At the PET-MAD-S 1.6 (machine-learned potential) level, LiAg3 in Pm-3m (remark: doubtful: the cell and its end members may not have kept one structure) shows a ΔH_mix from the Fm-3m end members Li and Ag of -110.1 meV/atom.